First-principles data

Q: What does DD-PBE0 on HSE06 geometries give for the La_Hf–V_O complex in HfO2 [Pca2_1, #29] (0 charge state, spin-1/2, at the O site with 3 Hf neighbors at an average distance of 2.10 Å, near-C1 symmetry) (remark: the electron may be partly the host's own)?
A: The combined contribution of all hafnium atoms to the net spin magnetisation is 0.47 electrons, the combined contribution of all lanthanum atoms to the net spin magnetisation is 0.20 electrons and the combined contribution of all oxygen atoms to the net spin magnetisation is 0.33 electrons.